crystal; symmetry; system; method; remark; result
a-InZnO (In:Zn = 2:1); -; "O atom (bonded to 2 In and 2 Zn; to 3 In and 1 Zn without the defect; 1.80 Å from the defect) at an O vacancy (charge 0; the missing O was bonded to 1 In and 3 Zn; nearest metals Zn at 1.9 Å, In at 2.2 Å, Zn at 2.3 Å, Zn at 2.3 Å and In at 3.3 Å)"; HSE06 on r2SCAN geometries; "such values missed their lab check; a learned potential made the glass; includes a lasting rearrangement of the glass"; ¹⁷O quadrupole coupling C_Q (eQV_zz/h) -1.77 MHz
H2O2* dissociation to 2 OH* on Mo(110) pre-covered with 10.7 O atoms/nm²; -; slab area 1.12 × 10⁻¹⁴ cm² per cell; rev-vdW-DF2; "not checked against measurements; an adsorbed state may be short-lived; the layer has a lower arrangement that the search missed"; ΔEr (each adsorbed species calculated separately) -5.15 eV
clean (111)-oriented copper surface; -; one impact of a neutral 50 eV Ar atom, normal incidence, impact line 0.71 Å from one top Cu atom and 1.90 Å from another top Cu atom, slab at 0 K; r2SCAN molecular dynamics; one trajectory, not a mean; "residual kinetic energy of the retained atoms when the run ends at 531 fs 7.02 eV; increase in potential energy at the end of the 531 fs run 10.77 eV; accumulated damping loss E_damp to the surrounding solid at the last time step (t = 531 fs) 27.60 eV"
bare α-Al2O3(0001); -; "band of the Al-O stretch of O bonded to three Al and Hf (mixed with the motion of the slab's own bonds; antisymmetric Al-O stretch of O bonded to two Al and Hf; one mode per cell) at the reacting site before the step HfCl3* → HfCl2* + Cl* (earlier: HfCl4 dissociates at its bond to Cl), 1.4 nm² cell"; r2SCAN+rVV10; "such values missed their lab check in r2SCAN+rVV10; other bonds also changed, which the equation doesn't show; less sure, as it couples to atoms that were held"; harm. freq. 696 cm-1
otherwise H-terminated Si(001)-(2×1); -; "reaction PHC(CH3)3* → PH2* + CH2C(CH3)2(g) (β-hydride elimination; the group's β H atom goes to the P atom that bore the alkyl) at the two atoms of one dimer (Si-PHC(CH3)3 and Si-H), slab model with a 2.36 nm² lateral cell"; r2SCAN+rVV10; -; H-P bond length of the newly formed bond in the product 1.42 Å
the first transition state in the aqueous oxidation of the Si-C bond of Si(OH)F2-CH2SiH3 (a cluster model of SiC or SiCO) by H2O2; -; "3 further explicit waters, etchant at 1 mol/L, multistep oxidation; at this point: Si-O forms and H transfer"; B3LYP-D4/C-PCM; -; "distance between the central Si and the leaving C 1.863 Å; imag. freq. (abs. value) 322 cm-1; forming Si–O bond distance 1.899 Å; angle between the incoming and leaving groups at the reaction center 88 deg"
hafnium(IV) oxide; P42/nmc; (100) cleavage, tetragonal phase, slab split between planes separated by 1.79 Å, each face exposing both Hf and O; PBEsol on rescaled r2SCAN geometries; not checked against measurements; "ideal work of separation W_sep to create two unrelaxed surfaces 4.71 J m⁻²; critical stress σc for rigid cleavage, estimated at the r²SCAN peak-stress opening 35.2 GPa"
O vacancy near the interface of monoclinic HfO2(001) on amorphous SiO2; -; 0.6 Å into the amorphous SiO2 from interface 2, total charge +1, reaction: H in the O vacancy → the vacancy + H on a nearby anion; r²SCAN; "one path at one site in one model; the end is hardly a minimum; the products have a lower arrangement; not checked against measurements"; "backward barrier 0.02 eV; energy of reaction (final minus initial state) 2.63 eV"
bare Ta(110); -; ordered monolayer of the sulfonic acid C4H10O3S (R-SO3H → RSO3* + ½ H2, R = butyl); optB88-vdW on rev-vdW-DF2 geometries; "not checked against measurements; a small difference, which magnifies errors"; "reaction energy per additional molecule as coverage goes from 3.72 to 4.35 nm⁻² (negative if favourable) -2.9 eV; reaction energy per additional molecule as coverage goes from 4.35 to 5.21 nm⁻² (negative if favourable) -2.7 eV"
wurtzite gallium mononitride; P63mc; Pt_{Ga}, orientation-averaged, defect charge -1, spin moment 2 μB, concentration 1·10²⁰ cm⁻³, neglecting scattering by free electrons and holes; HSE06 (partly with r2SCAN force constants) + T-matrix and Boltzmann transport; "the same calculation in r2SCAN missed its lab check on dopants that give free carriers; the defect's scattering is probably a little low; leaves out scattering by the defect's spin or reorientation"; "lattice thermal conductivity suppression (1 − κL/κL,0) at 300 K 74 %; defect-induced thermal resistivity at 300 K 12 m K/kW"
Sb-substituted Ge dangling-bond site (two Ge and one O back-bonds) near the Al2O3/Ge(001) interface; -; 0.8 Å below the upper Al2O3/Ge(001) interface (interface 1), in the Ge; r²SCAN; "one site in one model; shallow levels aren't counted"; stable defect charge state q from VBM to CBM of Ge 0.00 e
aqueous H3PO4 etching step breaking the Ti-N bond of Ti(NH2)3-NHTi(NH2)3 (cluster model of nitrogen-rich titanium nitride); -; extra explicit H2O: 3, etchant: 1 mol/L, path: alternative to lowest found, mechanism: metal binds incoming group first; r2SCAN-D4/SMD//B3LYP-D4; "this method missed its lab check; the metal has fewer neighbors than in many solids, so may react far more easily than its film; the metal may hold too few waters; ωB97M-V's barriers on metals are below measured ones; forms with a further bridge, which can be much lower, were left out"; maximum Gibbs energy rise from the reactants or any minimum to a later transition state at 25 °C 53.3 kJ/mol
the reaction SiCl2CH3* → SiClCH3* + Cl* on Sc/Si-terminated ScSi(010) (axes c < a < b); -; -; optB88-vdW//rev-vdW-DF2; "the same calculation in rev-vdW-DF2 missed its lab check; no saddle was found on the path; a reactant or product has no intact minimum; further bonds break past the saddle"; forward barrier on the proposed reaction coordinate, measured from the adsorbed reactant 0.00 eV
intermediate in the aqueous cleavage of the Si-O bond of Si(OSiH3)(CH3)2-OSiH3 (a cluster model of a low-k organosilicate) by HF with HCl; -; "3 further explicit waters, etchant at 1 mol/L, its parts already together, associative path; at this point: adduct"; ωB97M-V/SMD//B3LYP-D4; -; "Wiberg bond index (WBI) for the Si-O bond to the departing group 0.28; intrinsic atomic orbital partial charge on the central silicon atom 1.70 e; leaving-oxygen IAO charge -0.85 e; bond order (Wiberg) of the new Si–F linkage 0.44"
hafnium zirconate; Pc; Sc_{Hf}-V_{O} associate, on the O sublattice with 2 Hf and 2 Zr neighbours, average bond length 2.19 Å, total magnetization 1 μB for q = 0 and 0 μB for q = -1, in a metastable structure at q = 0; DD-r2SCAN; "the host also self-traps holes; such values missed their lab check"; "classical (Franck-Condon) emission energy for radiative hole capture at charge -1 3.55 eV; vertical photoionization energy for hole emission from charge state 0 5.42 eV"
gaseous IrCl(NH2); -; name: amidochloroiridium; binary-encounter-Bethe (BEB) theory on G0W0 levels//ωB97X-D3(BJ); "not checked against measurements; a ground state's spin is unsure"; "Maxwell-averaged electron ionisation rate coefficient ⟨σv⟩ at Te = 2 eV 6e-16 m³/s; Maxwell-averaged electron ionisation rate coefficient ⟨σv⟩ at Te = 3 eV 4.2e-15 m³/s; Maxwell-averaged electron ionisation rate coefficient ⟨σv⟩ at Te = 5 eV 2.4e-14 m³/s; Maxwell-averaged electron ionisation rate coefficient ⟨σv⟩ at Te = 10 eV 1.1e-13 m³/s"
reaction cyclo[CCH2CHCHCHCH2CH2CH]* → cyclo[CCHCH2CH2CHCHCHCH]* + H* on Al/Cu-terminated θ-CuAl2(101); -; -; harmonic transition-state theory on optB88-vdW//rev-vdW-DF2; the same calculation in rev-vdW-DF2 missed its lab check on barriers; "log10 of the forward rate constant in s⁻¹ at 200 °C 2.2; log10 of the forward rate constant in s⁻¹ at 300 °C 4.1; log10 of the forward rate constant in s⁻¹ at 400 °C 5.4; log10 of the backward rate constant in site⁻¹ s⁻¹ at 300 °C and unit coverages 4.9"
amorphous ZrSiO4 network; -; one Ne atom, at one cell's bottleneck, in a ring of 5 Zr, 4 Si and 9 O atoms, centred 2.06 Å from the nearest atom of the undisturbed glass, closest contact Ne to O 2.34 Å; r2SCAN+rVV10; a learned potential made the glass; "site-to-site jump distance across the barrier 5.2 Å; maximum displacement of any glass atom between the initial and final states of the hop 0.1 Å; barrier height of that single hop above the higher of its two minima, at coarser numerical settings 0.76 eV; ETS − E(deeper site) for that single hop at coarser settings 0.79 eV"
a single Re adatom on α-cristobalite SiO2(101) with 4.9 F per nm²; -; unreacted with the surface; rev-vdW-DF2; "the same calculation in r2SCAN+rVV10 missed its lab check; rests on an intact structure that is metastable against reacting with the surface"; binding energy relative to the free atom (positive = bound) 0.15 eV
bilayer of GaSe-type Ga2SSe (Se-Ga-Ga-S from the bottom) on SnS2 in AbC CaaC stacking; -; site order bottom to top, uppercase = anion, coherently strained layers; optB86b-vdW; "not checked against measurements; sensitive to the choice of valence shells"; "energy relative to AbC AbbA stacking 74.92 meV per unit cell; vertical separation between the closest atomic planes of neighboring layers 3.761 Å"
Ru(CO)4* on RuAl(100) (Al-terminated) with 13.0 H per nm² pre-adsorbed; -; slab area 1.07 × 10⁻¹⁴ cm² per cell; optB88-vdW//rev-vdW-DF2; "the same calculation in rev-vdW-DF2 missed its lab check on clean surfaces; the layer rearranges into a higher form than its reference, and a lower one may exist; it may split as it lands"; "E_ads (negative if bound) -2.90 eV; weakening of adsorption relative to the clean surface (positive if weaker) 0.21 eV"
bixbyite diindium trioxide; -; P_{O}, q = +1, P displaced from the lattice site after relaxation; HSE06 (partly with r2SCAN force constants) + T-matrix; "not checked against measurements; the defect's scattering is probably a little low; a charged defect's resonance can depend on the cell's size"; lowest-lying phonon scattering resonance frequency, phase-shift derived, sharp or broad 4.0 THz
bare Co(0001); -; "Mo atom (in C5MoO5; bonded to 5 C, and to 3 Co of the surface) of the adsorbed product of the step Mo(CO)6 → Mo(CO)5* + CO*, coverage 1.19 per nm²"; PBEsol ΔSCF on r2SCAN+rVV10 geometries; "its lab check passed, but had no case like this; its calibration, in a metal, may not carry over; the product may have lower forms; less sure for a transition metal in a compound"; binding energy of the Mo 3d5/2 photoemission line (zero at the Fermi level, calibrated using one measured line) 227.62 eV
antiferrodistortive strontium titanium trioxide; -; Ni_{Ti}, N↑ − N↓ equivalent to 0 μB at q = 0 and 1 μB at q = -1; DD-r2SCAN; "one charge is never the lowest (negative U); depends on the cell's size; may include a distortion of the host itself; such barriers missed their lab check, and real ones can be far lower"; "nonradiative electron capture barrier in the Marcus approximation, charge state 0 before capture 0.46 eV; classical barrier to hole trapping by the defect in charge state -1, from configuration-coordinate curves 0.00 eV; Marcus activation energy for hole capture by the defect in charge state -1 0.01 eV"
β-Si3N4(0001) surface with 6.0 NH2/nm² and 6.0 NH/nm²; -; reaction N-H* + AlMe2Cl → N-AlMe2* + HCl (first ligand exchange), simulation box cross-sectional area: 1.50 nm2; transition-state theory on RPBE//r2SCAN+rVV10; "r2SCAN+rVV10 missed its lab check on barriers; the saddle may be that of another motion"; "log10(r/s⁻¹) per free site from the gas at 1 Torr and 400 °C -6.3; log10 of the rate constant (s⁻¹) for reaction from the adsorbed state at 100 °C -8.0; log10 of the rate constant (s⁻¹) for reaction from the adsorbed state at 200 °C -3.4; log10 of the rate constant (s⁻¹) for reaction from the adsorbed state at 300 °C -0.4; log10 of the rate constant (s⁻¹) for reaction from the adsorbed state at 400 °C 1.6"
cubic Sc2O3; Ia-3; Ag on Sc's site, on the 8a site with 6 O neighbours at a mean 2.12 Å; r2SCAN with HSE06 band edges; "less sure for a partly filled d or f shell; the host's gap may be too narrow"; "(-1/-2) charge transition level above the VBM 2.80 eV; (-1/-2) charge transition level below the CBM 2.90 eV"
substitutional As on the Al site near the interface of Al2O3 on cation-terminated In0.5Ga0.5As(001); -; 3.2 Å into the amorphous Al2O3 from interface 1, the upper cation-terminated (001) face of In0.5Ga0.5As against Al2O3, at a site bonded to 4 O; r²SCAN; "one site in one model; shallow levels aren't counted"; charge state stable throughout the band gap of In0.5Ga0.5As 0.00 e
an SnS-type monolayer of SnGeSeTe (Ge and Se above, Sn and Te below); -; relaxed from a polar start; PBEsol; "not checked against measurements; another form is lower than the polar one"; "a_armchair 4.526 Å; unit-cell length along the zig-zag direction 4.176 Å; thickness between the outermost atomic planes 2.82 Å; off-centre shift of the cations in the armchair direction 0.358 Å; in-plane polarization P_2D 304 pC/m; out-of-plane electrostatic potential difference Δφ, vacuum above minus below -0.345 V"
bare (111)-oriented nickel surface; -; ordered monolayer of the alkyne C12H5F17 (R-C≡CH → RCC* + ½ H2, R = 1H,1H,2H,2H-perfluorodecyl), 1-molecule cell, 3.21 molecules/nm²; optB88-vdW on rev-vdW-DF2 geometries; "not checked against measurements; noisy by about 0.05 eV"; work function of the unfunctionalized surface 5.38 eV
wurtzite aluminium nitride; -; P_{Al}, N↑ − N↓ equivalent to 1 μB at q = -3 and 0 μB at q = -4; r²SCAN; "one charge is never the lowest (negative U); an unsure charge correction; one charge would lose its carrier to a band; such barriers missed their lab check, and real ones can be far lower"; "electron capture barrier Eb (classical, CCD, initial charge state q = -3) 0.24 eV; nonradiative electron capture barrier in the Marcus approximation, charge state -3 before capture 0.24 eV"
reactant adduct in the vapor-phase ligand-exchange step RuO(CH3)2F2 + Al(CH3)3 → RuO(CH3)3F + Al(CH3)2F; -; singlet spin state; r2SCAN-D4//ωB97X-D3(BJ); not checked against measurements; relative enthalpy ΔH at 298 K (isolated reactants taken as zero) -55.5 kJ/mol
reaction Zr(CH3O)(MeCp)* → Zr(MeCp)* + CH3O* on Al-terminated D023-ZrAl3(110); -; -; rev-vdW-DF2; this method missed its lab check; activation energy (Ea) relative to the adsorbed reactant state 0.82 eV